Crystal & Space group & Theory & Shear modulus of elasticity [GPa] & E [GPa] \\
\hline
hexagonal Sr3Co(CN)3 & P63/m & r2SCAN meta-GGA & 28 & 73 \\